Computed values

| compound | case | theory | remark | E_b relative to 4 isolated H atoms (E_b > 0 if bound), E_F at the conduction band minimum of Si [eV] |
|---|---|---|---|---|
| Si vacancy with 4 added H atoms near the Si2N2O/Si(001) interface | 3.5 Å into the Si from interface 1 | DFT-r2SCAN | one site in one model; a nearby site is lower; a lower state of another sort isn't counted; a broken-symmetry spin state; not checked against measurements | 12.73 |